Within DFT-r2SCAN, Y8CP3Se4 (space group #166) is found to have a per-atom electron population of the occupied Y(4d) states of 2.0, a per-atom electron population of the occupied C(2p) states of 3.4, a barycentre of the filled part of the C 2p band referenced to the Fermi energy of -2.20 eV, a per-atom electron population of the occupied P(3p) states of 4.0, a barycentre of the filled part of the P 3p band referenced to the Fermi energy of -3.30 eV and a per-atom electron population of the occupied Se(4p) states of 4.7.
TaNi2Pt (space group Cmcm) was studied in DFT-r2SCAN, where its per-atom electron population of the occupied Ta(5d) states equals 4.0, its barycentre of the filled part of the Ta 5d band referenced to the Fermi energy equals -3.72 eV, its per-atom electron population of the occupied Ni(3d) states equals 8.8, its barycentre of the filled part of the Ni 3d band referenced to the Fermi energy equals -2.27 eV, its per-atom electron population of the occupied Pt(5d) states equals 8.9 and its barycentre of the filled part of the Pt 5d band referenced to the Fermi energy equals -4.62 eV.